First-principles data

At the hybrid DFT (HSE06) level, TiB4O8 (space group I-42m) shows a calculated lowest direct bandgap of 6.02 eV and a ρ of 1.81 g/cc.